vdW-DF-C09 run on NiAsTe (space group Immm, #71) finished: volume = 18.8 Å³/atom
GGA-PBEsol run on GaAlSb2 (space group P3m1, #156) finished: theoretical smallest direct gap = 0.146 eV
PBEsol0 run on bismuth sulphide (space group R-3m, #166), -1.5% biaxial strain parallel to (0001) finished: theoretical band gap = 1.98 eV [experiment: unstrained Bi2S3 (Pnma): band gap 1.3 eV (direct)]
GFN1-xTB (tight binding) run on Sn3SiGe4 (space group P3m1), +3% uniaxial strain along [0001], other dimensions held finished: energy relative to the unstrained cell = 8.148 meV/atom, uniaxial stress, positive in tension = 2.990 GPa
GGA-PBEsol run on Fe3GaO6 (space group R3, #146) (remark: doubtful: it includes the strain energy of another functional's geometry) finished: formation energy = -1.46 eV/atom
GFN1-xTB (tight binding) run on HfTi3O8 (space group Immm, #71) finished: volume = 9.7 Å³/atom
PET-OMAD-S (machine-learned potential) run on Ta2TiVC4 (space group C2/m, #12), +2.4% [010] uniaxial strain, lateral dimensions fixed finished: energy relative to the unstrained cell = 8.408 meV/atom, uniaxial stress, positive in tension = 10.96 GPa
GLLB-SC run on Y2TaNbO8 (space group C222, #21), at a pressure of 1.5 GPa finished: theoretical smallest direct gap = 4.477 eV
LDA run on Ga4Te2SeS, atomically thin sheet finished: electron affinity = 4.08 eV
HSE06@PBE run on CaSrNF (space group R3m, #160), +1% biaxial strain parallel to (0001) finished: theoretical smallest direct gap = 2.943 eV
GGA-PBE run on CuCdZn4O6 (space group Cm, #8) finished: density = 5.705 g/cm³, mean distance to the nearest neighbour = 2.003 Å, lattice constant a = 12.23 Å, lattice constant b = 3.329 Å, lattice constant c = 7.930 Å, β of the conventional cell = 105.8 °
SevenNet-0 (machine-learned potential) run on KSn2 (space group Fd-3m) (remark: without LO-TO splitting) finished: highest zone-center phonon = 94 cm-1